[r2SCAN with independent particles and HSE06's gap] Sr3Ca3P4 (space group P3m1), gap: HSE06, wavelength: 589, thickness: 500: high-frequency dielectric constant ε_∞ in the independent-particle approximation = 6.07
[r2SCAN+rVV10 with independent particles and HSE06's gap] Bi2MgSe4 (space group R-3m), gap: HSE06, wavelength: 589, thickness: 500: high-frequency dielectric constant ε_∞ in the independent-particle approximation = 12.00
[r2SCAN with independent particles and G0W0's gap] orthorhombic CaH4Na2 (space group Cmmm, #65), gap: G0W0, wavelength: 589, thickness: 500: high-frequency dielectric constant ε_∞ in the independent-particle approximation = 2.63
[r2SCAN with independent particles and HSE06's gap] monoclinic yttrium niobate (space group P2/c, #13), gap: HSE06, wavelength: 589, thickness: 500: high-frequency dielectric constant ε_∞ in the independent-particle approximation = 4.42
[PBE with independent particles and HSE06's gap] NaTbS2 (space group R-3m), gap: HSE06, wavelength: 589, thickness: 500: high-frequency dielectric constant ε_∞ in the independent-particle approximation = 5.30
[PBE with independent particles and HSE06's gap] DyLuS3 (space group R3), gap: HSE06, wavelength: 589, thickness: 500: high-frequency dielectric constant ε_∞ in the independent-particle approximation = 5.80
[r2SCAN with independent particles and HSE06's gap] trigonal AsLu2Se2Tl (space group P-3m1, #164), gap: HSE06, wavelength: 589, thickness: 500: high-frequency dielectric constant ε_∞ in the independent-particle approximation = 9.07
[r2SCAN with independent particles and HSE06's gap] monoclinic AsIrP (space group P21/c, #14), gap: HSE06, wavelength: 589, thickness: 500: high-frequency dielectric constant ε_∞ in the independent-particle approximation = 15.12
[r2SCAN+D4 with independent particles and HSE06's gap] (POCl3)(Cl2) (space group Pc), gap: HSE06, wavelength: 589, thickness: 500: high-frequency dielectric constant ε_∞ in the independent-particle approximation = 2.73
[r2SCAN with independent particles and HSE06's gap] triclinic BiF6Li3 (space group P-1, #2), gap: HSE06, wavelength: 589, thickness: 500: high-frequency dielectric constant ε_∞ in the independent-particle approximation = 2.64
[r2SCAN with independent particles and HSE06's gap] CsScHfO4 (space group P-1), gap: HSE06, wavelength: 589, thickness: 500: high-frequency dielectric constant ε_∞ in the independent-particle approximation = 3.31
[r2SCAN with independent particles and HSE06's gap] Li2ThN2 (space group P-3m1), gap: HSE06, wavelength: 589, thickness: 500: high-frequency dielectric constant ε_∞ in the independent-particle approximation = 5.82
[r2SCAN+rVV10 with independent particles and HSE06's gap] orthorhombic F2I2Sn (space group Cmce, #64), gap: HSE06, wavelength: 589, thickness: 500: high-frequency dielectric constant ε_∞ in the independent-particle approximation = 4.23
[r2SCAN with independent particles and HSE06's gap] rhombohedral EuF6Si (space group R-3m, #166), gap: HSE06, wavelength: 589, thickness: 500: high-frequency dielectric constant ε_∞ in the independent-particle approximation = 2.22
[r2SCAN+rVV10 with independent particles and HSE06's gap] monoclinic CuLa2RbS6 (space group C2/m, #12), gap: HSE06, wavelength: 589, thickness: 500: high-frequency dielectric constant ε_∞ in the independent-particle approximation = 5.75
[r2SCAN+rVV10 with independent particles and HSE06's gap] orthorhombic AuCsTe (space group Pmma, #51), gap: HSE06, wavelength: 589, thickness: 500: high-frequency dielectric constant ε_∞ in the independent-particle approximation = 5.99
[r2SCAN+rVV10 with independent particles and HSE06's gap] Sn5Sb2Te6Se2 (space group P-3m1), gap: HSE06, wavelength: 589, thickness: 500: high-frequency dielectric constant ε_∞ in the independent-particle approximation = 43.94
[r2SCAN+rVV10 with independent particles and HSE06's gap] tetragonal bismuth oxyiodide (space group P4/nmm, #129), gap: HSE06, wavelength: 589, thickness: 500: high-frequency dielectric constant ε_∞ in the independent-particle approximation = 6.98
[r2SCAN with independent particles and HSE06's gap] trigonal beryllium carbonate (space group P3121, #152), gap: HSE06, wavelength: 589, thickness: 500: high-frequency dielectric constant ε_∞ in the independent-particle approximation = 2.68
[r2SCAN with independent particles and HSE06's gap] SrH2 (space group Fm-3m), gap: HSE06, wavelength: 589, thickness: 500: high-frequency dielectric constant ε_∞ in the independent-particle approximation = 3.16
[r2SCAN+U with independent particles and HSE06's gap] MnHfF6 (space group Pmn21), gap: HSE06, wavelength: 589, thickness: 500: high-frequency dielectric constant ε_∞ in the independent-particle approximation = 2.58
[r2SCAN with independent particles and HSE06's gap] trigonal barium metatantalate (space group P-31m, #162), gap: HSE06, wavelength: 589, thickness: 500: high-frequency dielectric constant ε_∞ in the independent-particle approximation = 3.67
[r2SCAN with independent particles and HSE06's gap] monoclinic B2ClLaO4 (space group C2, #5), gap: HSE06, wavelength: 589, thickness: 500: high-frequency dielectric constant ε_∞ in the independent-particle approximation = 3.06
[r2SCAN+U with independent particles and HSE06's gap] orthorhombic FeLuO3 (space group Pnma, #62), gap: HSE06, wavelength: 589, thickness: 500: high-frequency dielectric constant ε_∞ in the independent-particle approximation = 4.85
[r2SCAN+rVV10 with independent particles and HSE06's gap] Zr4Se9S3 (space group Pm), gap: HSE06, wavelength: 589, thickness: 500: high-frequency dielectric constant ε_∞ in the independent-particle approximation = 9.35